DFT results

Crystal  Symmetry  System  observed  Functional  Remark  Result
TiHfCN  R3m  (11-20) surface, 7.8 Å film  -  r2SCAN+SOC  -  density of electronic states g(E) within roughly 0.2 eV on either side of the Fermi level 0.266 states/eV per atom
(001)-oriented monoclinic ordered NiGe<sub>0.5</sub>Si<sub>0.5</sub> surface  No. 11  film 11.3 angstroms in thickness  -  DFT (r2SCAN)  -  surface energy γ 1.54 J/m^2
zinc(II) selenide (ZnSe)  -  (110) facet, film 12.0 angstroms in thickness  bulk ZnSe (F-43m): band gap = 2.69 eV  revPBE+D3(BJ)  -  calculated smallest direct gap 1.891 eV
(110)-oriented tetragonal ordered Hf<sub>0.5</sub>Ti<sub>0.5</sub>N surface  No. 123  film 4.3 angstroms in thickness  -  DFT (LDA)  -  vacuum work function 3.04 eV
BiSbTe<sub>3</sub>  -  neutral tellurium on the bismuth site in a sheet, 20 atoms per supercell, pure elements as reference  -  revPBE+D3(BJ)  doubtful: it includes the strain energy of another functional's geometry  formation energy 1.30 eV
ordered W<sub>0.5</sub>Mo<sub>0.5</sub>Se<sub>0.25</sub>S<sub>0.75</sub>Te  -  2D form  -  HSE06@PBE  doubtful  E<sub>vac</sub> − E<sub>CBM</sub> 4.17 eV
Pd5AlI2  -  sheet  -  DFT-PBEsol  -  vacuum work function 4.34 eV
tetragonal ordered TlIn<sub>0.5</sub>Ga<sub>0.5</sub>Se<sub>2</sub>  No. 121  -  -  DFT-PBE  doubtful: it includes the strain energy of another functional's geometry  energy relative to the composition-weighted average of TlInSe<sub>2</sub> and TlGaSe<sub>2</sub> in their I4/mcm forms 0.225 meV/atom
(11-20)-oriented hexagonal molybdenum monophosphide surface  -  film 4.8 angstroms in thickness  -  r2SCAN+rVV10  -  density of electronic states g(E) within roughly 0.2 eV on either side of the Fermi level 0.351 states/eV per atom
NaMnO2  P-1  Ti substituting for Mn, 1 in 8  -  DFT (r2SCAN)  -  net spin magnetization integrated over the cell 3.022 Bohr magnetons; largest single-site spin moment (m<sub>max</sub>) 3.932 Bohr magnetons
cristobalite-like boron orthophosphate  -  zinc replacing boron, 12.5% Zn doping  -  DFT (LDA)  -  net spin magnetization integrated over the cell 1 Bohr magnetons; largest single-site spin moment (m<sub>max</sub>) 0.127 Bohr magnetons
tetragonal PbLi<sub>4</sub>Se<sub>2</sub>I<sub>2</sub>  No. 123  antimony replacing selenium, 12.5% Sb doping  -  DFT-PBEsol  -  net spin magnetization integrated over the cell 1 Bohr magnetons; largest single-site spin moment (m<sub>max</sub>) 0.186 Bohr magnetons
HfO2  P42/nmc  Zr substituting for Hf, 1 in 8  -  revPBE  doubtful: it includes the strain energy of another functional's geometry  ΔE<sub>sub</sub> -0.07 eV
(11-20)-oriented CoPtO<sub>2</sub> delafossite surface  -  film 7.1 angstroms in thickness  -  rev-vdW-DF2  doubtful: it includes the strain energy of another functional's geometry  surface energy γ 1.98 J/m^2
orthorhombic chromium(III) tantalate (CrTaO<sub>4</sub>)  No. 65  -  -  DFT-PBEsol  -  density of electronic states g(E) within roughly 0.2 eV on either side of the Fermi level 0.125 states/eV per atom; spin polarization around the Fermi energy 96.60 %; largest single-site spin moment (m<sub>max</sub>) 2.740 Bohr magnetons
β-Si3N4  P63/m  (0001) surface, 5.8 Å film  bulk Si3N4 (amorphous): band gap = 5.0 eV (approximate value)  revPBE+D3  -  calculated bandgap 2.15 eV
matlockite-type BaFI  -  neutral fluorine vacancy, 24 atoms per supercell, pure elements as reference  -  DFT-PBEsol  -  formation energy 6.10 eV
(11-20)-oriented WC-type niobium mononitride surface  No. 187  film 10.4 angstroms in thickness  bulk NbN (phase not stated): band gap = 0 eV (a metal, no gap)  DFT-PBEsol  -  calculated bandgap 0.00 eV
(001)-oriented orthorhombic Ti<sub>3</sub>CN<sub>2</sub> surface  No. 71  film 9.1 angstroms in thickness  -  DFT-PBE  -  avg. NN distance r<sub>NN</sub> 2.068 angstrom; separation of the film's two opposite outermost atomic planes 7.464 angstrom; shortest interatomic distance 2.022 angstrom
(100)-oriented monoclinic Zr<sub>2</sub>HfN<sub>3</sub> surface  No. 11  film 11.2 angstroms in thickness  -  DFT-PBE  -  avg. NN distance r<sub>NN</sub> 2.186 angstrom; separation of the film's two opposite outermost atomic planes 9.912 angstrom; shortest interatomic distance 2.037 angstrom
trigonal ordered K<sub>5</sub>AuAs<sub>1.5</sub>P<sub>0.5</sub>  No. 156  -  -  DFT-PBEsol  -  calculated density 3.271 g/cc; avg. NN distance r<sub>NN</sub> 2.961 angstrom; lattice constant a 5.663 angstrom; c lattice constant 19.02 angstrom; average distance from As to the nearest atom 2.491 angstrom; average distance from P to the nearest atom 2.363 angstrom
CsCl-type SiCo  Pm-3m  (110) surface, 13.8 Å film  -  DFT (r2SCAN)  -  magnetization M 0.40 μB per atom
tetragonal zinc tin antimonide (ZnSnSb<sub>2</sub>)  No. 115  (001) facet, film 18.8 angstroms in thickness  -  DFT-PBEsol  -  vacuum work function 4.58 eV
(11-20)-oriented trigonal Sc<sub>2</sub>InN<sub>3</sub> surface  No. 156  film 6.9 angstroms in thickness  -  hybrid DFT (HSE06)  -  E<sub>vac</sub> − E<sub>CBM</sub> 2.39 eV